* Ru$_2$RhNi$_2$Al$_5$ in P4mm, (1 1 0) face, 4.2 Å slab: DFT (PBEsol) surface energy γ 2.28 J/m^2
* Hf$_4$InC$_2$Sb in P-6m2, (11-20) face, 8.3 Å slab: DFT (r2SCAN) surface energy γ 1.99 J/m^2
* Pd$_3$Al in I4/mcm, (1 0 1) face, 4.4 Å slab: HISS (remark: doubtful: it includes the strain energy of another functional's geometry) surface energy γ 1.43 J/m^2
* AlB2-type zirconium diboride, (10-11) face, 8.6 Å slab: hybrid DFT (HSE06) (remark: doubtful: it includes the strain energy of another functional's geometry) surface energy γ 3.09 J/m^2
* Nb$_4$AlB in P4/mcc, (1 0 1) face, 3.9 Å slab: DFT (PBEsol) surface energy γ 2.60 J/m^2
* AgZnGaTe$_3$ in Cm, (0 1 0) face, 10.8 Å slab: DFT (r2SCAN) surface energy γ 0.26 J/m^2
* K$_2$TlPO$_4$ in Imm2, (1 0 0) face, 5.7 Å slab: DFT-LDA (remark: doubtful: it includes the strain energy of another functional's geometry) surface energy γ 0.40 J/m^2
* Mg$_2$YAu$_2$ in I4/mmm, (1 0 0) face, 6.1 Å slab: DFT (PBEsol) surface energy γ 1.05 J/m^2